First-principles data

The (0 0 1) face of Sr$_{2}$SnS$_{3}$ (strontium tin sulfide) [C2/c, no. 15] (film 4.0 angstroms in thickness) was studied in HSEsol, where its theoretical E$_{g}$ (direct) equals 1.544 eV.